Q: What does DFT (PBEsol) give for the band of the skeletal bend at C bonded to three C and Ru (2 modes per cell) at the reacting site before the step O-Ru(EtCp)* + N2H4 → O-Ru(NHNH2)* + EtCpH (earlier: Ru(EtCp)(dmpd) binds at O-H and loses dmpd as Hdmpd; dmpd = 2,4-dimethylpentadienyl) on (101) surface of α-cristobalite SiO2 with 4.9 Q³ silanols/nm² (1.6 nm² cell) (remark: not checked against measurements; another conformer than in r2SCAN+rVV10)?
A: The infrared intensity (per cell, field normal to the surface) is 0.7 km/mol.